Calculated properties

r²SCAN predicts that a neutral Si vacancy (site 3 of 4) in Ge2Si5C (Amm2) (32-atom cell) has a mean outward shift of the defect site's first shell of neighbours of -0.504 Å and a largest shift of a host atom of 0.547 Å.
r²SCAN predicts that a neutral vacant Ta site (VTa) (next to 2 Pd and 12 Ta) in Ta3Pd2 (I4/mmm) (25-atom cell) has a mean outward shift of the defect site's first shell of neighbours of -0.034 Å and a largest shift of a host atom of 0.084 Å.
r²SCAN gives a neutral Zn vacancy (site 1 of 2) in Cd2Hg3Zn2Te7 (Cm) (42-atom cell) a mean outward shift of the defect site's first shell of neighbours of -0.053 Å and a largest shift of a host atom of 0.267 Å.
r²SCAN predicts that a neutral Hf vacancy (8-fold site) in Hf4MoPd3 (P4/mmm) (32-atom cell) has a mean outward shift of the defect site's first shell of neighbours of 0.123 Å and a largest shift of a host atom of 0.445 Å.
r²SCAN predicts that a neutral B-on-P antisite defect (BP) (next to 2 B) in Ga3BNP3 (Amm2) (32-atom cell) (remark: doubtful: the result may have an error that comes from the set-up or the analysis) has a mean outward shift of the defect site's first shell of neighbours of -0.119 Å.
r²SCAN predicts that a neutral N vacancy (site 1 of 2) in Hf8C2N3 (C2/m) (26-atom cell) has a mean outward shift of the defect site's first shell of neighbours of 0.056 Å and a largest shift of a host atom of 0.108 Å.
r²SCAN predicts that a neutral vacant Ga site (VGa) (site 5 of 6) in InGa6As5Sb2 (Imm2) (28-atom cell) has a mean outward shift of the defect site's first shell of neighbours of -0.334 Å and a largest shift of a host atom of 0.383 Å.
r²SCAN gives a neutral Ca-on-Pd antisite defect (CaPd) in CaPdCuGa (R3m) (32-atom cell) a mean outward shift of the defect site's first shell of neighbours of 0.121 Å and a largest shift of a host atom of 0.441 Å.